CCSD(T) embedded in RPA+ run on Si₃N₄, diffusion of interstitial K, β-phase, q=+1 (remark: this method missed its lab check) finished: migration barrier along [0 0 1] = 0.10 eV
HSE06 run on ZrSiO₄ (space group I4₁/amd, tetragonal), diffusion of interstitial Sb, zircon-type, q=-1 finished: migration barrier along [0 0 1] = 0.38 eV
r2SCAN run on SiO₂, diffusion of interstitial Mg, α-quartz, q=+2 (remark: this method missed its lab check) finished: migration barrier along [0 0 1] = 0.12 eV
r2SCAN run on BeO, diffusion of interstitial Cu, wurtzite, q=0, unpaired electrons: 1 (remark: this method missed its lab check) finished: ΔE_m for migration in the (0 0 1) plane = 0.68 eV
HSE06 run on In₂O₃ (space group Ia3̄, cubic), diffusion of the Ti(In)-V(In) complex, bixbyite, q=-2 (remark: The lowest form's or the saddle's largest moves, in the smaller cell and then in HSE06, add up to over 0.8 Å, so HSE06's value is less sure) finished: 3D migration energy barrier E_m = 2.59 eV, max. E_TS over solute jumps = 2.57 eV
r2SCAN run on AlAs, diffusion of interstitial Fe, q=+1, unpaired electrons: 3 finished: energy barrier for migration in three dimensions = 0.59 eV
HSE06 run on YOF (space group R3̄m, rhombohedral), diffusion of the Mg(Y)-V(Y) complex, rhombohedral, q=-4 (remark: 1 of the search's elastic bands or relaxations gave no result, which could hide a lower path; The guest and the vacancy have formal charges of one sign, so they may repel, and be kept together only by the definition) finished: ΔE_m for migration in the (0 0 1) plane = 2.84 eV, max. E_TS over solute jumps = 1.96 eV
HSE06 run on ZnO, diffusion of the Al(Zn)-V(Zn) complex, q=-1 finished: ΔE_m for migration in the (0 0 1) plane = 1.90 eV, max. E_TS over solute jumps = 1.90 eV
RPA+ on HSE06's orbitals run on GaSb, diffusion of interstitial Pd, q=0 finished: energy barrier for migration in three dimensions = 0.32 eV
r2SCAN run on AlN, diffusion of interstitial Be, q=+2 (remark: The lowest form's or the saddle's largest moves, in the smaller cell and then in HSE06, add up to over 0.8 Å, so HSE06's value is less sure; this method missed its lab check) finished: ΔE_m for migration in the (0 0 1) plane = 0.94 eV
r2SCAN run on BN (space group P6₃/mmc, hexagonal), diffusion of interstitial C, hexagonal, q=-2 finished: ΔE_m for migration in the (0 0 1) plane = 0.95 eV, upper bound to the energy barrier for migration in three dimensions = 2.23 eV
RPA+ on HSE06's orbitals run on C, diffusion of interstitial As, diamond-cubic, q=-1 (remark: The program warned of excitonic_instability at the lowest form or on the highest hop, so an electronic state may not be the lowest; At the highest saddle the closed shell isn't the lowest electronic state; If the spin changes on the way, to 2 unpaired electrons, the barrier in r2SCAN could be as low as 7.31 eV; If the spin changes on the way, to 2 unpaired electrons, the barrier in HSE06 could be as low as 7.57 eV; r2SCAN's value in the smaller cell, where this and the later corrections are taken, differs from the larger cell's by 0.47 eV; HSE06's own value at that k-point differs by 0.75 eV from that with the cell's usual sampling, so the defect's levels disperse or its state differs) finished: energy barrier for migration in three dimensions = 8.17 eV
r2SCAN run on SiC (space group P63mc), B migration by the vacancy mechanism, 4H, on C's site, paired with a vacancy of C, charge +1 finished: ΔE_m for migration in the (0 0 1) plane = 5.35 eV, max. E_TS over solute jumps = 4.16 eV, upper bound to the energy barrier for migration in three dimensions = 5.97 eV
r2SCAN run on GaAs (space group F-43m), B migration by the vacancy mechanism, zinc-blende, on Ga's site, paired with a vacancy of Ga, charge -3 finished: 3D migration energy barrier E_m = 2.94 eV, max. E_TS over solute jumps = 2.94 eV
HSE06 run on La₂O₃, diffusion of the S(O)-V(O) complex, hexagonal, q=0 (remark: At the highest saddle the closed shell isn't the lowest electronic state; In r2SCAN a state with 2 unpaired electrons is lower at the lowest form or the saddle, and no path was calculated in it; this method missed its lab check) finished: ΔE_m for migration in the (0 0 1) plane = 3.16 eV
RPA+ on r2SCAN's orbitals run on ZrO₂, diffusion of interstitial In, monoclinic, q=+3 (remark: this method missed its lab check) finished: ΔE_m for migration in the (1̄ 0 2) plane = 2.30 eV